Simulation summary

[r2SCAN+U] calcium silver cobalt fluoride Ca2AgCoF8 (No. 65): states at the Fermi level per eV per atom of its element (Ag 4d) = 0.40, states at the Fermi level per eV per atom of its element (Ca 3d) = 0.004, states at the Fermi level per eV per atom of its element (Co 3d) = 0.91, states at the Fermi level per eV per atom of its element (F 2p) = 0.039
[DFT (r2SCAN)] scandium tin oxide Sc3SnO (No. 127): nearest neighbours (Sc–O) = 2.21 Å, nearest neighbours (Sc–Sn) = 2.93 Å
[DFT (r2SCAN)] Ta2Pd5Pt5 intermetallic (No. 12): permittivity at 633 nm (ε1) = 1.3, permittivity at 633 nm (ε2) = 34
[GW (G0W0@r2SCAN)] Ba4SbPO (No. 107): theoretical least direct gap = 1.53 eV, quasiparticle weight at valence top = 0.75, quasiparticle weight at conduction bottom = 0.78, theoretical band gap with spin-orbit coupling = 1.41 eV, theoretical least direct gap with spin-orbit coupling = 1.41 eV